crystal  symmetry  case  method  result  expt.
GaP  -  biaxially strained by -1.2% in the (001) plane  PBE0@PBE  calculated bandgap energy 2.8 eV  unstrained GaP (cubic, F-43m): band gap 2.26 eV (300 K)
cubic ScCuSn  No. 216  -  SCAN  D(E) averaged from about 0.2 eV below to about 0.2 eV above E_F 0.148 states/eV per atom  -
cubic TiNbMo2  No. 225  -  PBEsol  cell volume per atom 16 A^3/atom  -
trigonal CaMg2N2  No. 164  biaxially strained by -1.6% in the (0001) plane  LDA  cell volume per atom 12 A^3/atom  -
cubic MgAgSn  No. 216  -  TPSS  heat of formation -0.1 eV per atom  -
rhombohedral KYO2  No. 166  -  PBE0  calculated smallest direct gap 6.633 eV  -
cubic LiGa3  No. 221  -  SCAN  cell volume per atom 16 A^3/atom  -
zincblende ZnO  -  +3% equibiaxial strain in (111), other strain components zero  LDA  strain-induced change in total energy 22.10 meV atom⁻¹; average in-plane stress (tensile positive) 9.659 GPa  -